Calculations on Mo(N(CH3)2)2 adsorbed on Mo/Si-terminated tetragonal MoSi2(110) with optB88-vdW//rev-vdW-DF2 (remark: the same calculation in rev-vdW-DF2 missed its lab check) yield an E_f (vs. Mo(s), CH4(g), NH3(g), H2(g)) of 2.27 eV. Calculations on a C atom (bonded to 3 Si at 1.84 Å; 5.8 Å from the defect's centre; 1.2 Å into the 4H-SiC from the interface) at interstitial C (charge +1; spin moment 1 μB; 3.5 Å into the amorphous SiO2 from the interface) in a stack of SiO2/4H-SiC(1-100) with hybrid DFT (HSE06) (remark: one small model of the interface; atoms move off their sites) yield a carbon partial atomic charge (IAO scheme, ground state) of -0.83 e.